Computed values

With HSE06-D3(BJ)//r2SCAN+rVV10, we obtain for the etch step (*O)SiF3 + ClF3(g) → *OClF2 + SiF4(g) (ClF3 breaking the last Si-O back bond; once the site has reacted with 1 HF) on (0001) face of alpha-quartz SiO2 bearing 9.7 geminal silanols per square nanometer (1.44 nm² slab model) (remark: not checked against measurements) an adsorption energy before reaction (negative if bound) of -0.33 eV, a reaction energy (from the separated reactants to the separated products) of 0.35 eV, a reaction energy (from the separated reactants to the separated products, at the best site found) of -0.28 eV and a reaction energy (from the separated reactants to the adsorbed products, before desorption) of 0.03 eV.